{"formula": "sp²-hybridized amorphous BN", "case": "reaction B-N + H2S → B-SH + H-N of one molecule with one B-N bond, transition structure for attack on a 1.41 Å bond picked for a low-energy TS, target B 3-fold coordinated by N, leaving N 3-fold by B at 112° and 123° to the bond", "xc": "r2SCAN+rVV10", "remark": "the glass is a bond-switching model; other bonds change too; the highest of 2 saddles; the attacked bond doesn't fully break", "net atomic charge on the attacked B (Bader) [e]": 2.21, "leaving N Bader charge [e]": -2.03, "Bader charge of the sulfur from the molecule [e]": -0.52, "Bader charge of the transferred hydrogen [e]": 0.45}